GaHfZr2N4 in P2/m, same cell size and shape as ScHfZr2N4 by SevenNet-l3i5 (machine-learned potential) → B0 217 GPa